clean (100) surface of silicon with p(2×2) ordering of buckled dimers, surface Si atom (bonded to 3 Si, and to Cl of the adsorbate; 0.4 Å below the adsorbate-free surface's top heavy atom; one of 2 alike) beside intact adsorbed TaCl5, adsorbed at a surface density of 0.85 × 10¹⁴ per cm²; r2SCAN on r2SCAN+rVV10 geometries (remark: partly dissociated, with a bond stretched by over 18%; at best metastable, as a reacted form is lower); Bader charge on Si in the ground state 0.24 e; Bader charge of Si with the core hole (hole charge included) -0.67 e
sandwich of non-crystalline SiO2 between ruthenium (0001) slabs enriched in oxygen by 1.1 atoms per nm², Si atom (bonded to 4 O at 1.60 to 1.63 Å; 5.5 Å into the amorphous SiO2 from the electrode's outer plane) in a stack; r²SCAN (remark: one small model of the interface); Bader charge on Si in the ground state 3.36 e; change in the atom's electron count on creating its core hole, for bands within about 1 eV of the Fermi level 0.00
beta-N4Si3, complex formed by O incorporated on the N sublattice and a N monovacancy (O_{N}–V_{N}), charge state 0, on the N site with 3 Si neighbors at 1.73 Å and the N site with 3 Si neighbors at 1.73–1.74 Å; r²SCAN (remark: the vacancy's electrons may be shared out unevenly); Bader atomic charge at a single Si site (distance to defect centre: 1.3 Å) 1.71 e; Bader atomic charge at a single Si site (distance to defect centre: 1.9 Å) 2.26 e; mean Bader charge per atom for 2 N atoms lying 2.4 Å from the defect center -2.28 e; mean Bader charge per atom for 2 Si atoms lying 2.6 Å from the defect center 3.12 e; mean Bader charge per atom for 2 N atoms lying 3.2 Å from the defect center -2.30 e; Bader atomic charge at a single Si site (distance to defect centre: 3.3 Å) 2.14 e
adsorbate-free CoSi2(111) cut to expose an intact Si-Co-Si sandwich layer, surface Si atom (bonded to 3 Co and 3 Si, and to C of the adsorbate; 0.6 Å above the adsorbate-free surface's top heavy atom) beside intact adsorbed acetone, adsorbed at a surface density of 0.91 × 10¹⁴ per cm²; r2SCAN on r2SCAN+rVV10 geometries (remark: a bond of the surface opens); Bader charge on Si in the ground state 0.83 e; Bader charge of Si with the core hole (hole charge included) -0.41 e
amorphous SiO2 with 4.1 Si-CH3 groups/nm², Si atom (in a molecule with no bond to the surface; bonded to 4 O) of intact adsorbed Si(OEt)4, adsorbed at a surface density of 0.69 × 10¹⁴ per cm²; r2SCAN on r2SCAN+rVV10 geometries (remark: one small patch, and a learned potential made the glass); Bader charge on Si in the ground state 3.19 e; Bader charge of Si with the core hole (hole charge included) 3.41 e; ΔN_Bader of the adsorbate (core-hole state minus ground state, overestimates charge transfer) 0.05
N2OSi2 (Cmc21, orthorhombic), interstitial H (H_{i}), defect charge of -1; r²SCAN; Bader atomic charge at a single Si site (distance to defect centre: 1.5 Å) 3.06 e; Bader atomic charge at a single O site (distance to defect centre: 2.2 Å) -1.64 e; mean Bader charge per atom for 3 N atoms lying 2.4 Å from the defect center -2.30 e; Bader atomic charge at a single Si site (distance to defect centre: 2.6 Å) 3.12 e; Bader atomic charge at a single O site (distance to defect centre: 2.6 Å) -1.64 e; Bader atomic charge at a single Si site (distance to defect centre: 2.8 Å) 3.12 e
bare NiSi(010), in the setting Pnma, whose b is the shortest axis, surface Si atom (bonded to 4 Ni and Si, and to P of the adsorbate; 0.1 Å above the adsorbate-free surface's top heavy atom; one of 2 alike) beside reacted PCl3 (split into Cl2P (on Ni and Si) and Cl (on Si)), coverage 0.89 per nm²; r2SCAN on r2SCAN+rVV10 geometries (remark: the thin slab distorts; the surface is metastable, as it has a lower form; other products may be lower); Bader charge on Si in the ground state 0.55 e; Bader charge of Si with the core hole (hole charge included) -0.36 e; highest minus lowest initial-state Si 2p3/2 core-level shift (CLS) among like atoms 0.07 eV
bare Ru(0001), Si atom (in C2H6Si; bonded to 2 C, and to 3 Ru of the surface) of the adsorbed product of the step SiMe3* → SiMe2* + Me* (earlier: SiMe3(NMe2) dissociates at its bond to NMe2), coverage 0.99 per nm²; r2SCAN on r2SCAN+rVV10 geometries (remark: the product may have lower forms); Bader charge on Si in the ground state 1.69 e; Bader charge of Si with the core hole (hole charge included) 0.66 e; ΔN_Bader of the adsorbate (core-hole state minus ground state, overestimates charge transfer) 1.47
4H-CSi, Si self-interstitial (Si_{i}), 4H polytype, charge 0, on the Si site with 4 C at 1.89 to 1.90 Å, atom: Si with 3 C at 1.78 to 1.97 Å and 4 Si at 2.15 to 2.40 Å, part of the defect; r²SCAN; ground-state Bader charge of Si 1.47 e
W (Im-3m, cubic), vacancy-mediated migration of Si, substituting for W, as a complex with a vacant W site; r²SCAN; silicon Bader net charge in the minimum-energy state -0.39 e; local magnetic moment on Si in the most stable configuration 0.0 Bohr magnetons; relaxation volume Ω_rel of the lowest-energy state -8.2 Å³; minimum Si-W distance in the ground state 2.69 Å
(110) surface of molybdenum with a 2×1 superstructure of oxygen in threefold hollows at half-monolayer coverage, Si atom (bonded to 4 H) of intact adsorbed SiH4, adsorbed at a surface density of 0.89 × 10¹⁴ per cm²; r2SCAN on r2SCAN+rVV10 geometries (remark: at best metastable, as a reacted form is lower); Bader charge on Si in the ground state 2.56 e; Bader charge of Si with the core hole (hole charge included) 1.42 e; ΔN_Bader of the adsorbate (core-hole state minus ground state, overestimates charge transfer) 0.55
clean p(2×2)-reconstructed Si0.5Ge0.5(100) surface with asymmetric dimers, surface Si atom (bonded to 3 Ge; 0.9 Å below the surface's top heavy atom); r2SCAN on r2SCAN+rVV10 geometries (remark: one random arrangement of the alloy); Bader charge on Si in the ground state 0.24 e